DFT results

At the DFT (PBEsol) level, TiCuO3 in Pnma, no. 62 shows a N(E) within ~0.4 eV of EF of 0.538 states/eV per atom, a spin polarisation in the vicinity of the Fermi level of -65.26 % and a maximum spin magnetic moment on a single atom of 0.573 Bohr magnetons.

At the DFT (PBEsol) level, IrRhMnHf in P-42m, no. 111 shows a N(E) within ~0.4 eV of EF of 0.519 states/eV per atom, a spin polarisation in the vicinity of the Fermi level of -5.19 % and a maximum spin magnetic moment on a single atom of 3.761 Bohr magnetons.

At the DFT-LDA level, Au8Fe3 in C2/m, no. 12 shows a N(E) within ~0.4 eV of EF of 0.983 states/eV per atom, a spin polarisation in the vicinity of the Fermi level of -69.78 % and a maximum spin magnetic moment on a single atom of 2.998 Bohr magnetons.

At the SG4 level, Ta2SnS6 in P-1 shows a N(E) within ~0.4 eV of EF of 0.223 states/eV per atom.

At the DFT (PBEsol) level, TlSe-type In0.5Ga0.5Se in I4/mcm, no. 140 (initialized in the P4/ncc phase) shows a N(E) within ~0.4 eV of EF of 0.128 states/eV per atom and a total-energy difference E − E_I4/mcm of -27.52 meV per atom.

According to DFT-LDA, WTa3B4 in Cm, no. 8 (Cm-ordered) has a N(E) within ~0.4 eV of EF of 0.284 states/eV per atom.

According to OFR2, ZnPtRhTi in I-4m2, no. 119 has a N(E) within ~0.4 eV of EF of 0.560 states/eV per atom.

According to rVV10, Cr9W4 in R-3m, no. 166 ((0001) in-plane biaxial strain of -2.4%) has a N(E) within ~0.4 eV of EF of 1.099 states/eV per atom.

According to r2SCAN+rVV10, FePt3Ni2 in P-1 (P-1 order) has a N(E) within ~0.4 eV of EF of 0.766 states/eV per atom, a spin polarisation in the vicinity of the Fermi level of -55.90 % and a maximum spin magnetic moment on a single atom of 3.390 Bohr magnetons.

According to TPSS, Mo3Sr2O8 in C2/m, no. 12 has a N(E) within ~0.4 eV of EF of 0.180 states/eV per atom.

According to HSE06 hybrid DFT, PdMoTe4 in P21/c, no. 14 has a N(E) within ~0.4 eV of EF of 0.451 states/eV per atom.

According to r2SCAN meta-GGA, Bi6NbO12 in R-3, no. 148 has a N(E) within ~0.4 eV of EF of 0.407 states/eV per atom.